{"compound": "FeNi2Ge", "space_group": "Fm-3m", "method": "r²SCAN", "D(E) averaged from about 0.2 eV below to about 0.2 eV above EF [states/eV per atom]": 0.572, "⟨vF⟩ [10⁵ m/s]": 4.517, "spin polarization near EF [%]": -29.20, "highest spin magnetic moment among all atomic sites [μB]": 3.059}